Calculated properties

At the PBEsol+DMFT level, Sc_Mo in majindeite (Mg2Mo3O8) (1/6 substitution) (remark: doubtful: a label or description may not fit the structure that was computed) shows a largest screened d-shell local moment in the paramagnetic phase of 0.299 Bohr magnetons and a highest instantaneous on-site magnetic moment of the d electrons of 1.589 Bohr magnetons.
At the PBEsol+DMFT level, Mn4NiPd5Cu2 (I4/mmm) shows a largest screened d-shell local moment in the paramagnetic phase of 3.962 Bohr magnetons and a highest instantaneous on-site magnetic moment of the d electrons of 4.047 Bohr magnetons.
According to PBEsol+DMFT, the (110) surface of TaRuAu (I4mm) (11.7 Å film) has a largest screened d-shell local moment in the paramagnetic phase of 0.125 Bohr magnetons, a highest instantaneous on-site magnetic moment of the d electrons of 1.508 Bohr magnetons and a quasi-particle mass in units of the bare band mass of 1.085.
At the PBEsol+DMFT level, Bi substituting for Ni in B2 NiMn (Pm-3m) (25% Bi) shows a largest screened d-shell local moment in the paramagnetic phase of 3.300 Bohr magnetons and a highest instantaneous on-site magnetic moment of the d electrons of 3.497 Bohr magnetons.
According to PBEsol+DMFT, Cr_V in VPt9Pd2 (P4/mmm) (1/4 substitution) has a largest screened d-shell local moment in the paramagnetic phase of 3.639 Bohr magnetons and a highest instantaneous on-site magnetic moment of the d electrons of 3.846 Bohr magnetons.
At the PBEsol+DMFT level, Ta2RuAl3 (P63/mmc) shows a largest screened d-shell local moment in the paramagnetic phase of 0.116 Bohr magnetons, a highest instantaneous on-site magnetic moment of the d electrons of 1.454 Bohr magnetons and a quasi-particle mass in units of the bare band mass of 1.055.
At the PBEsol+DMFT level, HfZrCoNi (Amm2) shows a largest screened d-shell local moment in the paramagnetic phase of 0.125 Bohr magnetons, a highest instantaneous on-site magnetic moment of the d electrons of 1.428 Bohr magnetons and a quasi-particle mass in units of the bare band mass of 1.123.
At the PBEsol+DMFT level, VPd2NiGe2 (P-4m2) shows a largest screened d-shell local moment in the paramagnetic phase of 1.595 Bohr magnetons and a highest instantaneous on-site magnetic moment of the d electrons of 2.382 Bohr magnetons.
At the PBEsol+DMFT level, V2Pd5Au (I4/mmm) (remark: not the ground state) shows a largest screened d-shell local moment in the paramagnetic phase of 2.165 Bohr magnetons and a highest instantaneous on-site magnetic moment of the d electrons of 2.664 Bohr magnetons.
At the PBEsol+DMFT level, CuCrO4 (Cmcm) shows a largest screened d-shell local moment in the paramagnetic phase of 0.874 Bohr magnetons and a highest instantaneous on-site magnetic moment of the d electrons of 1.669 Bohr magnetons.
According to PBEsol+DMFT, Fe5Al2 (R-3m) has a largest screened d-shell local moment in the paramagnetic phase of 2.204 Bohr magnetons and a highest instantaneous on-site magnetic moment of the d electrons of 2.536 Bohr magnetons.
At the PBEsol+DMFT level, a (010) surface slab of MnPdTe4 (thickness ≈ 8 Å, indexed as {11-20} in the underlying hexagonal cell) shows a largest screened d-shell local moment in the paramagnetic phase of 3.609 Bohr magnetons and a highest instantaneous on-site magnetic moment of the d electrons of 3.757 Bohr magnetons.